Calculated properties

- Re adatom on free-standing 1L 1H-WSe2 with a WSe6 nanopore (one W and all six Se bonded to it absent), where it lands, in a periodic sheet of 74 atoms: r²SCAN+rVV10 E_HOMO − E_vac (atom side) -5.40 eV, bottom empty electronic level, measured from the vacuum level on the side where the atom sits -4.82 eV
- one Re atom on free-standing monolayer 1H-MoSe2 with one Se vacancy in the upper face, where it lands from above, in a periodic sheet of 80 atoms: r²SCAN+rVV10 E_HOMO − E_vac (atom side) -5.27 eV, bottom empty electronic level, measured from the vacuum level on the side where the atom sits -3.95 eV
- one Sr atom on free-standing monolayer 1H-MoSe2 with O in place of one Se of the upper face, where it lands from above, in a periodic sheet of 81 atoms: r²SCAN+rVV10 E_HOMO − E_vac (atom side) -3.43 eV, bottom empty electronic level, measured from the vacuum level on the side where the atom sits -3.20 eV
- one Ti atom on free-standing monolayer 1H-MoTe2 with one Te vacancy in the upper face, where it lands from above, in a periodic sheet of 62 atoms: HSE06+rVV10 on r²SCAN+rVV10 geometries E_HOMO − E_vac (atom side) -5.11 eV, bottom empty electronic level, measured from the vacuum level on the side where the atom sits -3.69 eV